With GGA-PBEsol, we obtain for Pt2Cu13 [P-1] (remark: without LO-TO splitting) a highest phonon wavenumber at q = 0 (without LO–TO splitting) of 247 cm-1.
Calculations on PtSnMoS6 [P312] with rVV10 (remark: without LO-TO splitting) yield a highest phonon wavenumber at q = 0 (without LO–TO splitting) of 336 cm-1.
With MACE-MPA-0 (machine-learned potential), we obtain for Cr2NiB2 [Immm] (remark: without LO-TO splitting) a highest phonon wavenumber at q = 0 (without LO–TO splitting) of 820 cm-1.
With GGA-PBEsol, we obtain for CaZr5N6 [C2/m] (remark: without LO-TO splitting) a highest phonon wavenumber at q = 0 (without LO–TO splitting) of 552 cm-1.
Calculations on BaTiS4 [C2/c] with PET-MAD-S 1.6 (machine-learned potential) (remark: without LO-TO splitting) yield a highest phonon wavenumber at q = 0 (without LO–TO splitting) of 513 cm-1.
With GGA-PBEsol, we obtain for Rh5Zn4Si [P4/mmm] (remark: without LO-TO splitting) a highest phonon wavenumber at q = 0 (without LO–TO splitting) of 376 cm-1.
Calculations on Mg3HfPd4 [P4/mmm] with GGA-PBEsol (remark: without LO-TO splitting) yield a highest phonon wavenumber at q = 0 (without LO–TO splitting) of 321 cm-1.
Calculations on CaMgAu4In2 [R-3m] with PET-OMat-S (machine-learned potential) (remark: without LO-TO splitting) yield a highest phonon wavenumber at q = 0 (without LO–TO splitting) of 231 cm-1.
With PET-OMat-S (machine-learned potential), we obtain for Hf8C2N3 [C2/m] (remark: without LO-TO splitting) a highest phonon wavenumber at q = 0 (without LO–TO splitting) of 666 cm-1.
Calculations on V2Pt3Zn [P4/mmm] with GGA-PBEsol (remark: without LO-TO splitting) yield a highest phonon wavenumber at q = 0 (without LO–TO splitting) of 310 cm-1.
Calculations on Sc2Ga3AlN6 [Cmmm] with GGA-PBEsol (remark: without LO-TO splitting) yield a highest phonon wavenumber at q = 0 (without LO–TO splitting) of 698 cm-1.
Calculations on Y3Co2Sn3 [C2/m] with MACE-MPA-0 (machine-learned potential) (remark: without LO-TO splitting) yield a highest phonon wavenumber at q = 0 (without LO–TO splitting) of 236 cm-1.